crystal, system, method, remark, activation barrier (from the adsorbed state) [eV], transition-state energy (relative to the separated reactants) [eV], reverse barrier (from the adsorbed products) [eV]
α-cristobalite SiO2(101) with 4.9 single Si-OH groups per nm², "reaction O-GaMe2* + H2O → O-GaMe(OH)* + CH4 (co-reactant's ligand exchange; following O-H* + GaMe3 → O-GaMe2* + CH4; the grafted Ga is bonded to one O and one OH of the surface), 1.63 nm² surface cell", ωB97M-V//r²SCAN+rVV10, r2SCAN+rVV10 missed its lab check on barriers, 1.44, 0.61, 1.28